DFT results

## Y2Pt2Ga (Immm)
r2SCAN meta-GGA results
stiffness coefficient c11: 198 GPa
stiffness coefficient c12: 91.0 GPa
stiffness coefficient c13: 97.9 GPa
stiffness coefficient c22: 230 GPa
stiffness coefficient c23: 69.7 GPa
stiffness coefficient c33: 168 GPa

## C16H16Cl2N4O6 (P-1)
r2SCAN+rVV10 results
stiffness coefficient c44: 10.7 GPa
stiffness coefficient c55: 7.6 GPa
stiffness coefficient c66: 5.7 GPa
stiffness coefficient c14: 0.2 GPa
stiffness coefficient c15: -3.1 GPa
stiffness coefficient c16: -6.3 GPa

## Ca2CoWO6 (C2/m)
r2SCAN+U results
stiffness coefficient c11: 258 GPa
stiffness coefficient c12: 90.3 GPa
stiffness coefficient c13: 116 GPa
stiffness coefficient c22: 249 GPa
stiffness coefficient c23: 111 GPa
stiffness coefficient c33: 264 GPa

## Ti2RhIr (Cmmm)
r2SCAN meta-GGA results
stiffness coefficient c11: 357 GPa
stiffness coefficient c12: 176 GPa
stiffness coefficient c13: 141 GPa
stiffness coefficient c22: 328 GPa
stiffness coefficient c23: 174 GPa
stiffness coefficient c33: 364 GPa

## HfNbC (Pmn21)
r2SCAN meta-GGA results
stiffness coefficient c44: 157 GPa
stiffness coefficient c55: 126 GPa
stiffness coefficient c66: 132 GPa

## NaSi2N3 (Cmc21)
r2SCAN meta-GGA results
stiffness coefficient c11: 461 GPa
stiffness coefficient c12: 133 GPa
stiffness coefficient c13: 71.2 GPa
stiffness coefficient c22: 358 GPa
stiffness coefficient c23: 93.7 GPa
stiffness coefficient c33: 398 GPa

## La2Fe2C3 (C2/m)
r2SCAN meta-GGA results
stiffness coefficient c44: 27.9 GPa
stiffness coefficient c55: 51.7 GPa
stiffness coefficient c66: 79.4 GPa
stiffness coefficient c15: -3.6 GPa
stiffness coefficient c25: 12.2 GPa
stiffness coefficient c35: 19.8 GPa

## Zr3PdIn4 (P4/mmm)
r2SCAN meta-GGA results
stiffness coefficient c11: 165 GPa
stiffness coefficient c12: 68.0 GPa
stiffness coefficient c13: 87.0 GPa
stiffness coefficient c33: 146 GPa
stiffness coefficient c44: 80.5 GPa
stiffness coefficient c66: 41.8 GPa

## CuTc2O8 (P-1)
r2SCAN+rVV10 results
stiffness coefficient c45: 2.9 GPa
stiffness coefficient c46: 2.3 GPa
stiffness coefficient c56: 7.1 GPa

## La2WO6 (Pmn21)
r2SCAN meta-GGA results
stiffness coefficient c44: 43.7 GPa
stiffness coefficient c55: 59.8 GPa
stiffness coefficient c66: 40.9 GPa

## MgIn2Te2Se2 (C2)
r2SCAN+rVV10 results
stiffness coefficient c11: 67.4 GPa
stiffness coefficient c12: 26.4 GPa
stiffness coefficient c13: 10.6 GPa
stiffness coefficient c22: 40.7 GPa
stiffness coefficient c23: 23.5 GPa
stiffness coefficient c33: 44.7 GPa

## MgIn3Ga3 (R-3)
r2SCAN meta-GGA results
remark: elastically unstable
stiffness coefficient c15: 0.0 GPa

## ordered Ba0.5Sr0.5Si2 (Pnma)
r2SCAN meta-GGA results
stiffness coefficient c11: 29.1 GPa
stiffness coefficient c12: 26.4 GPa
stiffness coefficient c13: 27.4 GPa
stiffness coefficient c22: 68.4 GPa
stiffness coefficient c23: 19.9 GPa
stiffness coefficient c33: 59.6 GPa

## MnSnF4 (C2/c)
r2SCAN+U results
stiffness coefficient c44: 24.6 GPa
stiffness coefficient c55: 25.9 GPa
stiffness coefficient c66: 21.6 GPa
stiffness coefficient c15: -0.1 GPa
stiffness coefficient c25: -1.7 GPa
stiffness coefficient c35: -6.4 GPa

## La2AgGa3 (Fmmm)
r2SCAN meta-GGA results
stiffness coefficient c11: 73.0 GPa
stiffness coefficient c12: 49.5 GPa
stiffness coefficient c13: 53.1 GPa
stiffness coefficient c22: 145 GPa
stiffness coefficient c23: 38.8 GPa
stiffness coefficient c33: 142 GPa

## Hf3Sn2S8 (C2/m)
r2SCAN meta-GGA results
stiffness coefficient c46: -0.8 GPa

## ZnSb2F12 (zinc hexafluoroantimonate) (P-1)
r2SCAN+rVV10 results
stiffness coefficient c24: 0.5 GPa
stiffness coefficient c25: -0.9 GPa
stiffness coefficient c26: 0.3 GPa
stiffness coefficient c34: 0.2 GPa
stiffness coefficient c35: -2.4 GPa
stiffness coefficient c36: 1.1 GPa

## ScHfCoSi2 (C2/m)
r2SCAN meta-GGA results
stiffness coefficient c11: 290 GPa
stiffness coefficient c12: 101 GPa
stiffness coefficient c13: 70.6 GPa
stiffness coefficient c22: 257 GPa
stiffness coefficient c23: 80.2 GPa
stiffness coefficient c33: 293 GPa

## ordered Ba0.5Sr0.5Sn2 (P2/m)
r2SCAN meta-GGA results
stiffness coefficient c44: 25.1 GPa
stiffness coefficient c55: 28.7 GPa
stiffness coefficient c66: 28.7 GPa
stiffness coefficient c15: -0.2 GPa
stiffness coefficient c25: 14.7 GPa
stiffness coefficient c35: -14.5 GPa

## Pd3Cu3Al2 (Pmmm)
r2SCAN meta-GGA results
stiffness coefficient c44: 90.1 GPa
stiffness coefficient c55: 92.9 GPa
stiffness coefficient c66: 95.0 GPa

## NiCr5S8 (P-1)
r2SCAN meta-GGA results
stiffness coefficient c45: 3.2 GPa
stiffness coefficient c46: -0.9 GPa
stiffness coefficient c56: 7.5 GPa

## Y3IrTe2 (Immm)
r2SCAN+rVV10 results
stiffness coefficient c44: 23.7 GPa
stiffness coefficient c55: 53.1 GPa
stiffness coefficient c66: 21.5 GPa

## Ca3Y3N5 (P-1)
r2SCAN meta-GGA results
stiffness coefficient c45: 7.0 GPa
stiffness coefficient c46: -0.7 GPa
stiffness coefficient c56: 4.3 GPa

## BiZrSbO6 (P-31c)
r2SCAN meta-GGA results
stiffness coefficient c11: 272 GPa
stiffness coefficient c12: 132 GPa
stiffness coefficient c13: 98.2 GPa
stiffness coefficient c33: 151 GPa
stiffness coefficient c44: 70.2 GPa
stiffness coefficient c15: 17.6 GPa